Computed values

[DFT (PBE)] K2O8ScTa2 (P4/mmm, No. 123): ρ_calc = 4.832 g/cc, mean nearest-neighbor separation = 2.252 Å, lattice parameter along the a axis = 3.816 Å, lattice parameter c = 14.47 Å, average distance from the K site to its 8 nearest neighbors = 3.146 Å
[HSE06@PBE] In2SnO5 (Pnma): theoretical smallest valence-to-conduction band gap at the same k-point = 2.455 eV
[SevenNet-l3i5 (machine-learned potential)] Co2NiRuSi8 (R3m, No. 160): V/N = 13.4 Å³/atom
[PET-OMat-S+D3(BJ) (machine-learned potential)] ordered Ta0.5Nb0.5Sb (P1, No. 1), P1-ordered: V/N = 20.8 Å³/atom